K4InI3Br2 in C2/m by SCAN (remark: doubtful: it includes the strain energy of another functional's geometry) -> mixing energy relative to K4InBr5 and K4InI5 in the I4/m structure 8.569 meV atom⁻¹